Task: estimate the DD-RSH-CAM with spin-orbit coupling result for SrAl₂As₂O₇ [R32].
Answer: calculated DD-RSH-CAM minimum direct gap minus fundamental gap 0.16 eV

Task: estimate the Boltzmann equation in the hybrid HSE06 result for Dy₂O₂(CN₂) [P-3m1].
Answer: ratio of coherences' conductivity κ_C to total lattice thermal conductivity at 300 K (Boltzmann equation, HSE06) 2.31 %, ratio of the largest to the smallest principal lattice thermal conductivity at 300 K calculated with the HSE06 hybrid functional 1.53, phonon thermal conductivity κ_ph at 300 K in the direction of poorest heat conduction, calculated with HSE06 6.39 W/mK, HSE06 average phonon linewidth-to-frequency ratio at 300 K 1.9 % and average κ_L at 300 K (HSE06, BTE) 8.64 W/mK

Q: What does DFT-r2SCAN give for zinc-blende BePo?
A: The highest principal lattice thermal conductivity (LTC) at 300 K from an r2SCAN phonon BTE calculation is 48.78 W/mK.

Task: estimate the r2SCAN+U+V result for Ca2FeO3Cl [P4/nmm] (element: Fe).
Answer: mean r2SCAN linear-response U 5.68 eV and mean linear-response V (metal–ligand, r2SCAN) 1.22 eV

Q: What does DFT-r2SCAN give for Mn₁₂Ge₅(10-10) surface [R32]?
A: The specific surface energy is 1.25 J m-2.

Task: estimate the DFT-r2SCAN result for TaPt [P4/mmm].
Answer: modulus of rigidity (G) 129 GPa and Young's modulus E 333 GPa

Task: estimate the phonons alone in r2SCAN, at 300 K result for Ca₂Pt₂In [C2/c].
Answer: r2SCAN electron mean free path at 300 K 13.0 nm

Q: What does AMSET without the carriers' screening of phonons (r2SCAN's bands fitted to HSE06's, with spin-orbit coupling) give for Zn4Se3S [I-42m] (temperature: 900, bands: hse06, carriers: electrons, doping: 19)?
A: The ratio of POP to total scattering rate for electrons in the pristine crystal at T = 900 K is 94 %, the intrinsic electron–polar-phonon scattering rate at 900 K is 120.2 per ps, the electron conductivity σ_n at 900 K (10¹⁹ electrons/cm³, AMSET) is 102 S/cm and the thermoelectric power from AMSET for 10¹⁹ electrons/cm³ at 900 K is -210 uV/K.

Task: estimate the DFT-r2SCAN result for Ba₂Sc₂O₅ [Ima2] (temperature: 300).
Answer: lattice thermal conductivity along [001] at 300 K obtained by solving the BTE with r2SCAN force constants 3.83 W/mK

Q: What does Boltzmann equation in r2SCAN+rVV10 give for Cd2Sn2As3P [C2]?
A: The Wigner coherence term as a fraction of the total lattice thermal conductivity at 300 K (r2SCAN, Boltzmann transport) is 0.80 %, the r2SCAN Boltzmann-transport lattice thermal conductivity anisotropy (highest/lowest direction) at 300 K is 1.10, the minimum over directions of the lattice thermal conductivity κ_l at 300 K from r2SCAN Boltzmann transport is 7.80 W/mK, the average phonon linewidth-to-frequency ratio at 300 K from the Boltzmann transport equation with r2SCAN is 1.27 % and the direction-averaged lattice thermal conductivity κ_L at 300 K from dispersion-corrected r2SCAN is 8.2 W/mK.

Q: What does DFT-r2SCAN give for Sr2PtIn3 [Cm]?
A: The volumetric mass density is 7.21 g/cc, the energy above the convex hull of competing phases is 40 meV per atom, the cohesive energy (E_coh) is 3.45 eV atom⁻¹ and the density of states at the Fermi energy is 0.31 per eV per atom.

Q: What does DFT-r2SCAN give for TiMn [Pm-3m] (no spin)?
A: The E_form is -0.02 eV atom⁻¹.